compound & space group & system & expt. & method & remark & heat of formation [eV per atom] \\
\hline
monoclinic Mo$_3$NbSSe$_7$ & Pm & - & - & r²SCAN+D3(BJ) & - & -0.83 \\
tetragonal InHfMg$_2$ & P4/mmm & - & - & r²SCAN & - & -0.13 \\
BaHfAs2O8 & P-3m1 & - & - & AM05 & doubtful: it includes the strain energy of another functional's geometry & -2.15 \\
tetragonal Sc$_2$K$_2$As$_2$O & I4/mmm & - & - & rev-vdW-DF2 & - & -1.60 \\
LaNbCo4 & F-43m & - & - & PBEsol & - & 0.06 \\
hexagonal GaCoMoC & P-6m2 & - & - & PET-OMat-S (machine-learned potential) & - & -0.08 \\
monoclinic ordered AgAl$_{0.5}$Ga$_{0.5}$O$_2$ & P2/m & - & - & HSE06 & - & -1.65 \\
HfZrAsP & P-6m2 & - & - & r²SCAN & - & -1.43 \\
triclinic C$_{16}$H$_4$F$_6$P$_2$Te$_2$ & P-1 & - & - & rVV10 & - & -0.28 \\
monoclinic Sc$_2$GeSe$_4$ & C2/m & - & - & MACE-MPA-0 (machine-learned potential) & - & -1.26 \\
hexagonal InMo$_2$C & P6$_3$/mmc & - & - & PET-OMat-S (machine-learned potential) & - & -0.04 \\
GdMnRuGe2 & I-4m2 & - & - & SOGGA11 & doubtful: it includes the strain energy of another functional's geometry & -0.70 \\
orthorhombic dichromium carbide (Cr$_2$C) & Pnnm & - & - & revTPSS & doubtful: it includes the strain energy of another functional's geometry & -0.12 \\
hexagonal RuMn$_5$ & P-62m & - & - & LDA & doubtful: it includes the strain energy of another functional's geometry & -0.01 \\
Al5RhPt2 & P3m1 & - & - & MACE-MPA-0 (machine-learned potential) & - & -0.46 \\
monoclinic Ga$_2$Si$_2$O$_7$ & C2/m & - & - & PBEsol+D3(BJ) & doubtful: it includes the strain energy of another functional's geometry & -2.38 \\
tetragonal Pb$_4$FeS$_2$Te$_3$ & I4mm & - & - & r²SCAN & doubtful: it includes the strain energy of another functional's geometry & -0.31 \\
monoclinic Mo$_4$Ta$_2$C$_3$ & C2/m & C2/m atomic arrangement with 44% mixed pairs & - & PBEsol & - & -0.31 \\
FeCo4Sn5 & P4/mmm & - & - & OFR2 & doubtful: it includes the strain energy of another functional's geometry & 0.20 \\
WVSiGe3 & C2 & - & - & RPA@r²SCAN & - & -0.04 \\
tetragonal Ir$_6$CrHf & P4/mmm & - & - & r²SCAN & doubtful & -0.50 \\
tetragonal Cu$_3$AsTe$_4$ & I-42m & - & - & PET-OMat-S (machine-learned potential) & - & -0.05 \\
orthorhombic Ti$_2$MoC & Cmcm & - & - & WC & doubtful: it includes the strain energy of another functional's geometry & -0.36 \\
orthorhombic PtV$_3$B$_4$ & Pmmm & - & - & SG4 & - & -0.77 \\
hexagonal GaW$_3$C$_2$ & P6$_3$/mmc & - & - & revTPSS & doubtful: it includes the strain energy of another functional's geometry & 0.08 \\
monoclinic Ag$_3$K$_2$RbC$_6$ & C2/m & - & - & r²SCAN & - & 0.26 \\
ZrGeSiN4 & Imma & - & - & MACE-MPA-0 (machine-learned potential) & - & -0.57 \\
CaCu5-type Co$_5$Gd & - & - & - & MACE-MPA-0 (machine-learned potential) & not the ground state & -0.09 \\
orthorhombic Sc$_3$YSb$_3$Te & Immm & Immm atomic arrangement with 42% mixed pairs & - & PET-OMat-S (machine-learned potential) & - & -1.05 \\
Gd2S3-type scandium(III) oxide & Pnma & - & Sc2O3 (cubic, Ia-3): formation enthalpy = -1908.3 kJ/mol, or -3.9556 eV/atom (298 K) & PBEsol & - & -3.51 \\
orthorhombic Mn$_2$YB$_6$ & Immm & - & - & BLYP & doubtful: it includes the strain energy of another functional's geometry & -0.49 \\
rhombohedral In$_4$CsI$_5$ & R-3m & - & - & PBEsol & - & -0.76 \\